* ScHCl [R-3m]: r²SCAN+rVV10 mean atomic volume 15.3 Å3/atom
* CoCrO4 [Cmcm, no. 63], temp. 600 K: r²SCAN+U cubic anharmonicity of the forces at classical thermal amplitudes as a percentage of the harmonic term 20, percentage contribution of four-phonon processes to the scattering of heat-carrying phonons 12, percentage contribution of tunneling to thermal conductivity 10